Calculated properties

r2SCAN+rVV10 predicts that a C atom (bonded to 2 H and 2 C; C-C 1.52 Å) of intact adsorbed BuPO3H2 on SiO₂ (amorphous, 4.1 surface F per nm²) (adsorbate coverage of 0.69 per nm²) (remark: one small patch, and a learned potential made the glass; the surface is metastable, as it has a lower form) has a C-H bond length (min) of 1.09 Å, a largest bond length d(C–H) of 1.10 Å and a vertical distance above the highest heavy atom of the adsorbate-free surface of 1.0 Å.
r²SCAN gives a Ga atom (bonded to 4 O; 3.66 Å from the defect) at an O vacancy (charge 0; the missing O was bonded to 2 Ga and 2 Zn; nearest metals Zn at 2.1 Å, Ga at 2.2 Å, Ga at 2.2 Å, Zn at 2.3 Å and Ga at 3.5 Å) in a-GaZnO (Ga:Zn = 2:1) (remark: not checked against measurements; a learned potential made the glass; with the core hole its sign may differ) an initial-state chemical shift of the Ga 1s binding energy from its mean in the defect-free film of -0.06 eV and a Ga 1s BE shift (initial state only, same atom, defective minus pristine) of 0.09 eV.
DD-r2SCAN predicts that As at the O position in monoclinic ZrO₂ (O site surrounded by 4 Zr atoms averaging 2.21 Å away, m_tot(q = +3) = 0 μB, m_tot(q = +2) = 1 μB, q = +2 not in its ground-state configuration) (remark: it has rearranged away from the named sites; one charge is never the lowest (negative U); the host also self-traps holes; such values missed their lab check) has a spectral width of the emission at T = 0 K (h⁺ capture, initial q = +2) of 0.54 eV.
r2SCAN on HSE06 geometries gives Y at the Hf position adjacent to Y at the Hf position in m-HfO₂ (charge -1, spin 1/2, about C1 symmetry, nucleus: Hf with 7 O at 2.05 to 2.21 Å, 2.09 Å from the atom with the most spin) (remark: a lower, rearranged state exists) a net unpaired spin inside the atomic Voronoi polyhedron of -0.017 electrons.
HSE06-D3(BJ)//r2SCAN+rVV10 with a CCSD(T) cluster correction predicts that the etch step (*N)2(*NH)Sn(NH2) + HF(g) → (*N)2(*NH)SnF + NH3(g) (HF replacing NH2; Sn in place of the reacting Si atom) on β-Si₃N₄(0001) (NH₂: 6.0 nm⁻², NH: 6.0 nm⁻²) (lateral cell size: 1.50 nm²) (remark: r2SCAN+rVV10 missed its lab check on barriers) has an energy barrier from the adsorbed reactants to the transition state of 0.36 eV, a transition-state energy relative to the separated reactants of -0.34 eV and a backward activation energy Ea,b (adsorbed products as reference) of 0.40 eV.
LAK on r2SCAN geometries gives an H atom (neighbours Ga at 1.61 Å (which has 3 O), Zn at 1.84 Å (4 O); nearest O at 2.51 and 2.65 Å) at an O vacancy holding one H (charge +1; as H on metal; the missing O was bonded to 2 Ga and 2 Zn; nearest metals Zn at 1.7 Å, Ga at 1.9 Å, Ga at 2.3 Å, Zn at 2.4 Å and Ga at 3.4 Å) in amorphous multicomponent oxide with In, Ga and Zn cations in a mole ratio of 1:3:2 (remark: such values missed their lab check, which had only other elements; a learned potential made the glass) a C_Q (e²qQ/h) of ²H of 0.074 MHz and an EFG asymmetry parameter η of 0.29.
DD-RSH-CAM predicts that Rh at the Cd position in wurtzite CdSe (space group No. 186) (remark: spin-orbit coupling matters here, and is left out; less sure for a partly filled d or f shell) has a trap level Et − Ev (+/0) of 0.13 eV and a donor ionization energy (+/0) of 1.97 eV.
r2SCAN on HSE06 geometries gives a substitutional Se dopant in cubic diamond (C) (charge +1, spin 1/2, about Cs symmetry, nucleus: C with 4 C at 1.52 to 1.56 Å, 2.46 Å from the atom with the most spin) a net unpaired spin inside the atomic Voronoi polyhedron of 0.022 electrons.
PBEsol predicts that the band of the O-H stretch of OH bonded to Ga (one mode per cell) at the reacting site before the step O-H* + TiCl4 → O-TiCl3* + HCl on amorphous InGaZnO₄ with a surface OH density of 6.9 nm⁻² (slab model with a cell area of 1.2 nm²) (remark: not checked against measurements; one small patch, and a learned potential made the glass) has an absolute IR intensity A per cell (E-field perpendicular to the surface) of 11 km/mol.
r2SCAN+rVV10//rev-vdW-DF2 gives (CH₃)₃CNH₂* → CH₃C(CH₂)(CH₃)NH₂* + H* on Ru(0001) precovered with 2.9 tmm nm⁻² (1.02 nm² cell, tmm: trimethylenemethane) (remark: the same calculation in rev-vdW-DF2 missed its lab check on clean surfaces' barriers) an ETS − EIS, with the adsorbed reactant as initial state of 0.67 eV and an ETS relative to the gas-phase reactant of 0.22 eV.
PBEsol on HSE06 geometries predicts that S at the C position adjacent to a F interstitial in 4H-SiC (4H polytype, charge 0, spin 1/2, on the hexagonal site of C, about Cs symmetry, nucleus: C with 4 Si at 1.84 to 1.88 Å, 1.84 Å from the atom with the most spin) (remark: probably depends on the cell's size; a mean over unlike nuclei or directions) has an A_iso(¹³C) of 40.8 MHz, an axial component b of the carbon-13 hyperfine tensor (A∥ = a + 2b) of 0.56 MHz and a net unpaired spin inside the atomic Voronoi polyhedron of 0.024 electrons.
r²SCAN predicts that a substitutional Au dopant adjacent to a substitutional Ga dopant in c-Si (total magnetic moment 2 μB for q = 0 and 1 μB for q = -1) (remark: the spin is unsure; such barriers missed their lab check, and real ones can be far lower) has a Marcus activation energy for electron capture by the defect in charge state 0 of 0.07 eV and a ΔEb for h⁺ capture (Marcus), initial charge state -1 of 0.35 eV.
RPBE on r2SCAN geometries predicts that K on Si's site in NiSi (space group Pnma) (remark: not checked against measurements) has a heat of solution of potassium (references: bulk K and bulk Si) of 4.64 eV.
r2SCAN + T-matrix gives Ga at the B position in cubic BN (charge-neutral) (remark: not checked against measurements) a lowest resonant phonon-scattering frequency, sharp or broad, from the scattering phase shifts of 7.4 THz.
r2SCAN on HSE06 geometries gives Ga on Al's site next to a vacancy of Al in alpha-Al2O3 (space group R-3c) (charge 0, spin 3/2, about C1 symmetry, nucleus: Ga with 6 O at 1.87 to 2.06 Å, part of the defect, 2.03 Å from the atom with the most spin) (remark: a state with opposed spins is lower; the ground state is unsure; the isotropic part lacks core polarization; in a test radical the isotropic part was over 25% off the all-electron value) a ⁶⁹Ga isotropic hyperfine coupling of -29.0 MHz and a dipolar hyperfine coupling T(⁶⁹Ga) (A∥ = A_iso + 2T) of 0.78 MHz.
r2SCAN+rVV10 on r2SCAN geometries predicts that an Y atom dissolved interstitially in amorphous Ta₃N₅ (Fermi energy at midgap) (remark: not checked against measurements; a learned potential made the glass) has a q of the most stable charge state of 3 e.